Calculations on zinc on the aluminum site in AlScYN3 [No. 156] (1 in 4) with GGA-PBEsol yield a unit-cell edge length a of 3.206 Å, a cell parameter along the c axis of 7.669 Å, a mean dopant-site bond length (CN = 6) of 2.239 Å and a volume change per atom of 1.187 %.
With GGA-PBE, we obtain for NiVSi [No. 216] a unit-cell edge length a of 5.481 Å.
Calculations on YGe2NbO8 [No. 82] with GGA-PBEsol yield a unit-cell edge length a of 4.863 Å and a cell parameter along the c axis of 10.69 Å.
Calculations on zinc on the aluminum site (next to 3 As and 1 Sb) in ordered AlAs0.5Sb0.5 [No. 160] (1 in 14) with DFT-LDA yield a unit-cell edge length a of 4.117 Å, a cell parameter along the c axis of 20.54 Å, a mean dopant-site bond length (CN = 4) of 2.498 Å and a volume change per atom of -0.713 %.
With GGA-PBEsol, we obtain for magnesium on the indium site in In2GeSiO7 [No. 8] (16.7% Mg) a unit-cell edge length a of 6.493 Å, a unit-cell edge length b of 8.815 Å, a cell parameter along the c axis of 4.868 Å, a mean dopant-site bond length (CN = 6) of 2.109 Å and a volume change per atom of -0.810 %.
With GGA-PBE, we obtain for silicon on the gallium site in AlGaO3 [No. 148] (1 in 8) a unit-cell edge length a of 4.940 Å, a cell parameter along the c axis of 13.41 Å, a mean dopant-site bond length (CN = 6) of 1.868 Å and a volume change per atom of 0.319 %.
Calculations on iron on the molybdenum site in ordered W0.5Mo0.5Se2 [No. 187] (1 in 4) with rev-vdW-DF2 yield a unit-cell edge length a of 3.305 Å, a cell parameter along the c axis of 12.99 Å, a mean dopant-site bond length (CN = 6) of 2.467 Å and a volume change per atom of -0.359 %.
With r²SCAN, we obtain for Hg substituting for Cd in zinc-blende CdTe [F-43m] (1 in 16) a unit-cell edge length a of 6.564 Å, a mean dopant-site bond length (CN = 4) of 2.850 Å and a volume change per atom of 0.047 %.
With DFT-LDA, we obtain for MgCdS2 [P3m1] a unit-cell edge length a of 4.029 Å and a cell parameter along the c axis of 6.506 Å.
With GGA-PBEsol, we obtain for vanadium on the scandium site in NiAs-type ScTe [No. 194] (under +1% of biaxial strain in the (0001) plane, 1 in 18) a unit-cell edge length a of 4.083 Å, a cell parameter along the c axis of 6.812 Å, a mean dopant-site bond length (CN = 6) of 2.829 Å and a volume change per atom of -0.757 %.
With GGA-PBEsol, we obtain for Se substituting for N in Ga2AsN [P-4m2] (1 in 8) a unit-cell edge length a of 3.669 Å, a cell parameter along the c axis of 5.102 Å, a mean dopant-site bond length (CN = 4) of 2.585 Å and a volume change per atom of 4.651 %.
With GGA-PBEsol, we obtain for WGeSi [I4mm] a unit-cell edge length a of 3.256 Å and a cell parameter along the c axis of 8.005 Å.
Calculations on AlGa3SrBa [No. 156] with GGA-PBEsol yield a unit-cell edge length a of 4.386 Å and a cell parameter along the c axis of 9.794 Å.
Calculations on C substituting for P in InP [I-4m2] (under -1.5% of biaxial strain in the (001) plane, 1 in 16) with GGA-PBE yield a unit-cell edge length a of 4.147 Å, a cell parameter along the c axis of 5.941 Å, a mean dopant-site bond length (CN = 4) of 2.231 Å and a volume change per atom of -1.859 %.
Calculations on GaAl5As6 [P3m1] with GGA-PBEsol yield a unit-cell edge length a of 4.012 Å and a cell parameter along the c axis of 19.78 Å.
Calculations on Al4GaCuO8 [No. 216] with DFT-LDA yield a unit-cell edge length a of 8.011 Å.
Calculations on arsenic on the tin site in SnAgAu2 [No. 187] (1 in 8) with DFT-LDA yield a unit-cell edge length a of 4.127 Å, a cell parameter along the c axis of 5.518 Å, a mean dopant-site bond length (CN = 6) of 2.643 Å and a volume change per atom of -1.069 %.
With r²SCAN, we obtain for Ni4Pd [No. 12] a unit-cell edge length a of 8.374 Å, a unit-cell edge length b of 2.575 Å, a cell parameter along the c axis of 6.201 Å, a calculated density of 9.819 g/cm3, a mean nearest-neighbor separation of 2.452 Å and a conventional unit cell angle β of 120.3 °.
With GGA-PBE, we obtain for tungsten on the molybdenum site in beta-MoSi2 [No. 180] (1 in 9) a unit-cell edge length a of 4.614 Å, a cell parameter along the c axis of 6.615 Å, a mean dopant-site bond length (CN = 10) of 2.634 Å and a volume change per atom of 0.072 %.
Calculations on magnesium on the aluminum site (site 1 of 2) in rhombohedral Al4C3 [No. 166] (1 in 16) with GGA-PBEsol yield a unit-cell edge length a of 3.356 Å, a cell parameter along the c axis of 25.09 Å, a mean dopant-site bond length (CN = 4) of 2.116 Å and a volume change per atom of 1.482 %.
With GGA-PBEsol, we obtain for silicon on the antimony site in GeSb2Te4 [No. 166] (1 in 8) a unit-cell edge length a of 4.192 Å, a cell parameter along the c axis of 39.24 Å, a mean dopant-site bond length (CN = 6) of 2.891 Å and a volume change per atom of -1.488 %.
With r²SCAN, we obtain for C substituting for N (site 3 of 4) in ScInN2 [P2/m] (1 in 12) a unit-cell edge length a of 5.617 Å, a unit-cell edge length b of 3.252 Å, a cell parameter along the c axis of 8.020 Å, a mean dopant-site bond length (CN = 6) of 2.316 Å and a volume change per atom of 0.992 %.
With GGA-PBEsol, we obtain for nitrogen on the oxygen site (site 4 of 4) in Ti2SrBaO6 [No. 6] (1 in 18) a unit-cell edge length a of 3.911 Å, a unit-cell edge length b of 7.875 Å, a cell parameter along the c axis of 4.023 Å, a mean dopant-site bond length (CN = 2) of 2.029 Å and a volume change per atom of 1.002 %.
With GGA-PBEsol, we obtain for ZrZnO3 [No. 161] a unit-cell edge length a of 5.289 Å, a cell parameter along the c axis of 14.34 Å, a calculated density of 5.870 g/cm3, a mean nearest-neighbor separation of 2.008 Å and a minimum distance between any two atoms of 1.998 Å.